the aqueous reaction HF + SiCl(SiH3)3 → HCl + SiF(SiH3)3, undissociated molecules at 1 mol/L in pure water, no explicit solvent | ωB97M-V/C-PCM//B3LYP-D4 (remark: checked against only a few measurements) | change in Gibbs energy on reaction at 25 °C: -12.8 kJ mol⁻¹
the aqueous reaction HF + SnH3(SiH3) → SiH3F + SnH4, undissociated molecules at 1 mol/L in pure water, no explicit solvent | r2SCAN-D4/SMD//B3LYP-D4 (remark: checked against only a few measurements; the continuum hydrates HF too weakly) | change in Gibbs energy on reaction at 25 °C: -87.2 kJ mol⁻¹
β-Si$_3$N$_4$(0001) with mixed NH$_2$ (6.0 per nm²) and NH (6.0 per nm²) termination, reaction N-Zr(NMe2)3* + NH3 → N-Zr(NH2)(NMe2)2* + HNMe2 (co-reactant's ligand exchange; following N-H* + Zr(NMe2)4 → N-Zr(NMe2)3* + HNMe2; the grafted Zr is bonded to one NH and one NH2 of the surface), surface supercell of 1.50 nm² | r2SCAN+rVV10 (remark: this method missed its lab check on barriers; the saddle covers only part of the step) | barrier height referenced to the adsorbed state: 0.95 eV | ΔE‡ measured from the infinitely separated reactants: 0.25 eV | E$_a$,rev (from adsorbed products): 0.71 eV
Ti$_2$AlC (space group P6$_3$/mmc, no. 194), Cu$_{\mathrm{Ti}}$ center | r²SCAN (remark: not checked against measurements) | solution energy of Cu relative to bulk Cu and bulk Ti: 3.35 eV